Calculated properties

monoclinic Cd4HgS4Se (space group Cm, No. 8) was studied in r2SCAN+rVV10, where its electron effective mass m* equals 0.11 m_0.
heazlewoodite-type Ni3Se2(0001) (14.2 Å film) was studied in r2SCAN meta-GGA, where its average distance from each atom to its closest neighbor equals 2.346 Å, its slab thickness d between the centres of the outermost atoms equals 13.24 Å and its closest atom–atom distance equals 2.313 Å.
rhombohedral K5AuP2(11-20) (space group R-3m, No. 166) (11.1 Å film) was studied in vdW-DF2 (remark: doubtful: it includes the strain energy of another functional's geometry), where its surface energy γ equals 0.46 J/m².
tetragonal Co8AlB3 (space group P422, No. 89) was studied in MACE-MPA-0 (machine-learned potential), where its aggregate shear-wave velocity V_S equals 3.364 km s⁻¹ and its elastic-constant Debye temperature T_D equals 530.0 K.
Within SOGGA, hexagonal Hg4N2ICl (space group P6_3/mmc, No. 194) is found to have an enthalpy of mixing ΔH_mix from the P63/mmc end members Hg2NCl and Hg2NI of -4.460 meV per atom.
Within r2SCAN meta-GGA, the (0001) surface of Ir2In3 (space group P-3m1) (22.0 Å film) is found to have a work function Φ of 4.36 eV.
Within mBEEF, a neutral La-on-Al antisite in LaPd4ZnAl2 (space group R-3m) (32-atom cell, from the pure elements) (remark: doubtful: it includes the strain energy of another functional's geometry) is found to have a formation energy E_f of 1.02 eV.
Within r2SCAN meta-GGA, tetragonal BaMg2PtAu (space group I4mm, No. 107) is found to have an electronic DOS in a window of about ±0.2 eV centered on the Fermi energy of 0.404 states/eV per atom.
Neutral P_Hg in rhombohedral Cs4HgP2 (space group R-3m, No. 166) (28-atom cell, from the pure elements) was studied in GGA-PBEsol, where its formation energy E_f equals 0.38 eV.
Within PET-OMat-S (machine-learned potential), Ge_P in CrVO4-type AlPO4 (1 in 8) is found to have a substitution energy of 4.32 eV.
Within HSE06 hybrid DFT, a sheet of ScSe2 is found to have an electron affinity of 4.08 eV.
Neutral P_S in rhombohedral CaPS3 (space group R-3, No. 148) (40-atom cell) was studied in DFT-LDA, where its net spin magnetisation per cell equals 1 μ_B and its largest local magnetic moment (spin contribution) equals 0.719 μ_B.